formula; case; method; ¹⁴N isotropic hyperfine coupling constant [MHz]; ¹⁴N dipolar HFCC A_dip (A∥ = A_iso + 2A_dip) [MHz]; C_Q(¹⁴N) [MHz]; spin density integrated over the atom's Voronoi cell [electrons]
2H-AlN; lithium-titanium pair (Li_Al–Ti_Al), charge 0, spin 1/2, about Cs symmetry, nucleus: N with 4 Al at 1.89 to 1.91 Å, 2.88 Å from the atom with the most spin, mean of 2 alike; DD-PBE0 on HSE06 geometries; 3.52; 2.48; 0.20; 0.043